According to r2SCAN+rVV10, C13H15N3O2S [P-1] has a mean Bader charge on carbon atoms of 0.19 e, a mean Bader charge on hydrogen atoms of 0.08 e, a mean Bader charge on oxygen atoms of -1.39 e, a mean Bader charge on nitrogen atoms of -1.35 e and a mean Bader charge on sulfur atoms of 3.16 e.

According to r²SCAN, B1 Fe2 Ni8 [Immm] has a magnetic moment on the iron atom of 3.11 Bohr magnetons and a magnetic moment on the boron atom of -0.08 Bohr magnetons.

At the r2SCAN+rVV10 shifted to the HSE06 gap level, As1 Br2 P1 Sr4 [P2/m] shows a computed absorption edge offset above E_g of 0.19 eV, a photon energy at which the direct absorption coefficient reaches 10 μm⁻¹ of 2.59 eV, an absorption coefficient at 589 nm from direct transitions of 0.14 per μm and a theoretical maximum power conversion efficiency of a 0.5 μm thick solar cell from direct absorption of 16.7 %.

At the r²SCAN level, BaPdAuGaSn [P4/nmm] shows an average Bader volume per Ba atom of 26.2 Å³, an average Bader volume per Pd atom of 23.1 Å³, an average Bader volume per Au atom of 28.5 Å³, an average Bader volume per Ga atom of 17.7 Å³ and an average Bader volume per Sn atom of 24.0 Å³.

At the r2SCAN+rVV10 level, Ag1 Bi2 Sc1 [P4/nmm] shows a shear elastic modulus of 22.9 GPa, an elastic modulus of 61.8 GPa, a Poisson ratio of 0.35, a crystallographic density D_x of 9.76 g/cm³, a bulk modulus under hydrostatic loading of 67.8 GPa and a universal anisotropic index of 0.42.

At the r2SCAN+U+rVV10 level, Rb2CoBr2F2 [C2/m] shows a shortest Co–F bond length of 1.92 Å, a shortest Rb–F bond length of 2.69 Å and a shortest Co–Br bond length of 2.73 Å.

According to r²SCAN, Al3 Cu2 Sr1 [Cmcm] has a lightness (L*) of 81, a CIE 1976 a* coordinate of 0.00, a CIELAB b* of -1 and a chroma in the CIE L*a*b* colour space of 1.

At the r2SCAN+U level, La2MgCrO6 [P-1] shows a conduction-band effective mass at 6° from the a axis of 1.5 m₀ and an effective electron mass along a direction 6° from [010] of 1.8 m₀.